Computed values

We ran LAK on Ba₂LaCu₃O₇ (LaBCO) (Pmmm) and found that its near-Fermi-level density of states (DOS, window half-width ≈ 0.4 eV) is 0.281 states/eV per atom.